Simulation summary

Pb2Hg2S3Te [Amm2, no. 38] | r2SCAN meta-GGA | mean electron effective mass 0.33 m_e
orthorhombic Sr2Ge [Pnma], on the lattice of Sr2Si | MS2 | mean electron effective mass 0.24 m_e
Lu2CCl2 [R-3m] | TASK | mean electron effective mass 0.53 m_e
C3H9In [P42/n, no. 86] | r2SCAN+D3(BJ) | mean electron effective mass 1.11 m_e
HfTi7O16 [P1], +2% uniaxial strain along [001] | r2SCAN meta-GGA | mean electron effective mass 1.90 m_e
CsOsF6 [R-3m, no. 166], under uniaxial strain of +1% in the [1-100] direction, other dimensions fixed | GGA-PBEsol (remark: doubtful) | mean electron effective mass 5.05 m_e
beta-WSnO4 | r2SCAN meta-GGA | mean electron effective mass 4.34 m_e
K2SiBr6 [I4/m, no. 87] | LAK | mean electron effective mass 0.49 m_e
Pb3Be2S5 [R3m, no. 160] | r2SCAN+rVV10 | mean electron effective mass 0.38 m_e
Ga4AlP3Sb2 [Imm2, no. 44] | GGA-PBEsol | mean electron effective mass 0.13 m_e
CuInHf2O6 [R3] | GGA-PBEsol | mean electron effective mass 0.47 m_e
NaHSe [Ama2, no. 40] | N12 | mean electron effective mass 0.32 m_e